Compound	Space group	System	experiment	Functional	Remark	Work function Φ [eV]
VTlF2(11-20) surface	R-3m, No. 166	t_film = 8.2 Å	-	r2SCAN+D3(BJ)-ATM	-	2.9
MgCu3Zn2	-	(10-10)-oriented film, thickness: approx. 11 Å	-	HSE06	-	4.1
Ti2TaGe2(100) surface	P4/mbm, No. 127	t_film = 6.8 Å	-	PBEsol	-	4.2
YNiSiN	-	(100)-oriented film, approximately 7 Å thick, indexed in the ordered unit cell, with Co on the outermost Ni sites	-	LDA	-	3.6
TaNb2Mo3(001) surface	Pmma, No. 51	t_film = 9.6 Å	-	PBEsol	-	4.0
Ti2ZnN(001) surface	Cmcm, No. 63	t_film = 4.1 Å	-	LDA	-	3.3
Hf4VGa3(101) surface	I4/mcm, No. 140	t_film = 11.6 Å	-	r2SCAN	-	3.8
Rh2CoSe6	-	(100) film, about 9 Å thick (on the ordered crystal's own axes), with Te for the outermost Se	-	optB88-vdW	-	4.6
NbMo4	-	(010)-oriented film, ~9 Å thick ({110} of the parent cubic lattice)	-	r2SCAN	-	4.6
BaZrP2(11-20) surface	R-3m, No. 166	t_film = 9.8 Å	-	PBEsol	-	3.5
Mn2CoSb	F-43m	(110) surface, 8.3 Å film	-	r2SCAN	doubtful	4.5
Cu2TiTe3	-	I substitutional on Te (ITe) (next to 3 Cu and 2 Ti) in a sheet, 5.56% I doping	-	r2SCAN+SOC	doubtful	4.3
dinickel silicide (Ni2Si)	Pmmn, No. 59	(010) slab, t_film = 7.5 Å	Ni2Si (Pnma): work function 4.94 eV	r2SCAN	-	5.0
Sc2SeS	P63/mmc	(11-20) surface, 5.5 Å film	-	LDA	-	3.3
TiFe2Si	Fm-3m	(110) surface, 9.9 Å film	-	HSE03	-	4.2
Sr6GeN2(110) surface	C2/m, No. 12	t_film = 9.5 Å	-	rev-vdW-DF2	-	2.2
ScZr2Co(110) surface	Pnma, No. 62	t_film = 7.6 Å	-	vdW-DF3-opt2	-	4.0
BaMg2Si2(100) surface	I4/mmm, No. 139	t_film = 13.8 Å	-	HSE06	-	3.1
BaRhAg2In4	R-3m	(11-20) surface, 6.9 Å film	-	r2SCAN	-	3.8
CeRh2Sn2	P4/nmm	(100) surface, 4.4 Å film	-	r2SCAN	doubtful	3.9
Ru2Co3(110) surface	Immm, No. 71	t_film = 8.4 Å	-	PBEsol	-	5.1
TaWCN(11-20) surface	P-6m2, No. 187	t_film = 5.8 Å	-	r2SCAN+SOC	-	4.6
RhAuIn4(101) surface	P4/mmm, No. 123	t_film = 14.8 Å	-	BLYP	-	3.6
Zr3Cr2N5(100) surface	C2/m, No. 12	t_film = 4.4 Å	-	HSE12s	doubtful	4.1
TiAl2(10-10) surface	P63/mmc, No. 194	t_film = 4.4 Å	-	PBEsol	-	4.1
Nb2WMo8(100) surface	C2/m, No. 12	t_film = 7.8 Å	-	r2SCAN+SOC	-	3.9
ScGaAl	-	(001) film, about 8 Å thick (on the ordered crystal's own axes), with In for the outermost Ga	-	r2SCAN	-	3.6
strontium (Sr)	Im-3m, No. 229	(111) slab, t_film = 13.5 Å	Sr (phase not stated): work function 2.59 eV (polycrystal, less well substantiated, thermionic)	r2SCAN	-	2.5
VAl5	-	(10-10)-oriented film, approximately 13 Å in thickness, {11-20}-oriented in the parent hexagonal frame, thallium in place of the outermost aluminum	-	PBEsol	-	4.0
PdNiF2	R-3m	(11-20) surface, 7.1 Å film	-	BLYP	-	4.0
PdIn	P213	(001) surface, 10.4 Å film	-	HSE06	-	4.3
hafnium dodecaboride (HfB12)	Fm-3m, No. 225	(001) slab, t_film = 11.0 Å	-	r2SCAN	-	5.3